First-principles data

When bis(ethylbenzene)molybdenum adsorbed on a full inhibitor layer of butanethiol (bound by BuSH → C4H9* + S* + ½ H2; 2.7 per nm²), less one molecule per cell, on bare W(110) (1.48 nm² cell) is calculated with r2SCAN+rVV10, the shortest distance from the molecule's C to the surface's W is 3.47 Å, the height of the precursor's Mo above the undisturbed layer's top heavy atom is 1.2 Å and the net Bader charge of the adsorbed molecule is 0.17 e.